## SrCaCd4Sb4 in C2/m
PBEsol results
ΔH_mix relative to CaCd2Sb2 (P-3m1) and SrCd2Sb2 (P-3m1): 3.382 meV atom⁻¹